According to r2SCAN-D4//PBE0-D3(BJ), the gas-phase reaction Nb(NtBu)(OMe)3 → Nb(NtBu)(OMe)2 + OMe (remark: not checked against measurements) has a reaction enthalpy for bond cleavage at 298 K of 427.2 kJ mol⁻¹.